DFT results

Q: What does r2SCAN+rVV10 on rev-vdW-DF2 geometries give for an ordered monolayer of the phosphonic acid C6H7O3P (R-PO(OH)2 → RPO3H* + H*, R = phenyl, H* on a surface anion) on bare Cu2O(111) (4.84 molecules per nm², 3 per cell) (remark: this kind of calculation missed its lab check; such changes were mostly too negative; a non-stoichiometric surface may be more stable; not every molecule is bonded to the surface; protons moved, so the layer isn't quite the equation's product; includes a rearrangement of the surface)?
A: The coating-induced work function change Δφ from the vacuum level shift under flat-band conditions is -1.51 eV.

Q: What does r2SCAN-D4//ωB97X-D3(BJ) give for the gas-phase EI fragmentation pathway SnFI2 + e⁻ → SnFI + I⁺ + 2e⁻ (remark: not checked against measurements)?
A: The thermodynamic threshold (T = 0 K) is 11.40 eV.

Task: estimate the HISS result for missing oxygen atom in amorphous In-Ga-Zn oxide with In, Ga and Zn in the atomic ratio 3:2:1 (structure 5, 174 atoms per cell) (remark: a learned potential made the glass; not checked against measurements).
Answer: EC − ε(+2/0) with each charge state at its lowest-energy site 0.27 eV

Q: What does rev-vdW-DF2 give for the band of the bend of SiH bonded to three Si (2 modes per cell) at the reacting site before the step Si-H* + BCl3 → Si-BCl2* + HCl on H–Si(100)(2×1) with one Si–H bond per dimer atom (cell area 1.2 nm²) (remark: not checked against measurements)?
A: The absolute IR intensity A per cell (E-field perpendicular to the surface) is 0.2 km/mol.

Task: estimate the HSE06 on r2SCAN geometries result for an In atom (bonded to 5 O at 2.02 to 2.23 Å) in amorphous InGaZnO4 quenched at 270 K/ps (sample 4, generated by quenching, no defect introduced) (remark: such values missed their lab check, which had only other elements; a learned potential made the glass; the sign means little, as η is near 1).
Answer: C_Q (e²qQ/h) of ¹¹⁵In -207 MHz

Task: estimate the RPBE ΔSCF on r2SCAN+rVV10 geometries result for a surface Ru atom (bonded to H and 9 Ru, and to C of the adsorbate; level with the adsorbate-free surface's top heavy atom) beside intact adsorbed butanal on bare Ru(0001) (coverage 0.99 per nm²) (remark: its lab check passed, but had no case like this).
Answer: Ru 3d5/2 BE (vs. EF, one-point calibration to experiment) 279.78 eV and Ru 3d5/2 chemical shift referenced to the substrate's own Ru 3d5/2 line -0.21 eV

Task: estimate the ωB97X-D3(BJ) result for the formation of MoH(OH)F4 from MoOF4 and H2 via gas-phase addition.
Answer: entropy change of the reaction at 298 K and 1 bar -105.7 J/(mol K) and ZPE contribution to the enthalpy of reaction 24.8 kJ mol⁻¹

Q: What does RPBE give for O at the Σ11 (113)[1-10] symmetric tilt grain boundary in fcc Rh (one solute atom per 0.84 nm²) (remark: the same calculation in r2SCAN missed its lab check)?
A: The ΔE_seg for the lowest-energy segregation site, bulk Rh interstitial reference (negative = attractive) is -0.55 eV.

Q: What does one-shot HSE06 on r2SCAN+rVV10 orbitals and geometries give for an unsupported 6-cation-layer Hf0.5Zr0.5O2 (010) slab cleaved from the monoclinic P21/c phase (layered Hf/Zr ordering, 2 adsorbed NH3 per face, 27 Å² surface cell) (remark: not checked against measurements; sensitive to the arrangement of H; the k-mesh can miss a band edge)?
A: The E_vac − E_VBM at the surface with the higher E_vac is 5.32 eV, the depth of the valence band maximum below the lower of the two surface vacuum levels is 5.25 eV, the electron affinity referenced to the higher of the slab's two vacuum levels is 0.69 eV, the EA (lower-vacuum-level face) is 0.62 eV and the calculated band-gap energy (counting any surface states) is 4.63 eV.

Q: What does harmonic transition-state theory on r2SCAN+rVV10//rev-vdW-DF2 give for the reaction Ru(dmbd)* → Ru(CH3C(CH)C(CH2)CH3)* + H* on Ru/Si-terminated CsCl-type RuSi(110) (dmbd: 2,3-dimethylbutadiene) (remark: the same calculation in rev-vdW-DF2 missed its lab check on barriers)?
A: The log10(kf/s⁻¹) at 200 °C is 2.7, the log10(kf/s⁻¹) at 300 °C is 4.5, the log10(kf/s⁻¹) at 400 °C is 5.8 and the base-10 logarithm of the per-site reverse rate constant in s⁻¹ at 300 °C and unit coverages is 8.8.

Q: What does r2SCAN+rVV10 give for the reaction RuCpEt(CO)2 → Ru(C5H5)Et(CO)* + CO (RuCpEt(CO)2 = dicarbonyl(cyclopentadienyl)(ethyl)ruthenium) on amorphous TiO2 with 4.1 OH per nm² (1.46 nm² cell) (remark: this method missed its lab check on barriers; one patch of a glass that a learned potential made)?
A: The ETS − EIS, with the adsorbed state as initial state (IS) is 2.16 eV and the apparent activation energy relative to the separated reactants is 1.19 eV.

Q: What does PBEsol + Boltzmann transport with a constant relaxation time give for ScAu2In in Fm-3m (r2SCAN structure) (remark: the same calculation in r2SCAN missed its lab check on Hall coefficients for a constant mean free path; the mean Hall coefficient's sign depends on the scattering that is assumed)?
A: The ordinary low-field Hall coefficient RH at 295 K (negative for electrons) is -0.095 ×10⁻¹⁰ m³/C.